Q: What does B3LYP-D4/C-PCM with no outer waters give for [WO3(C6H5O3)(OH)]2− in water (distorted octahedral, singlet, ligand bound by 1 carbonyl O and 1 phenolic O; ligand, in any protonation state: maltolate)?
A: The W–phenolic O bond length is 2.193 Å, the r(W–O), ligand carbonyl is 2.355 Å, the minimum W–oxo bond distance is 1.778 Å, the maximum W=O distance is 1.799 Å and the length of the W–O(H) bond is 2.087 Å.